Compound	System	Theory	Longest Mo-N bond length within the adsorbate [Å]	C-N bond length within the adsorbate [Å]
Mo(N(CH3)2)4 adsorbed on Mo(110) precovered with 14.3 Zn per nm²	1.75 nm² cell	rev-vdW-DF2	1.95	1.46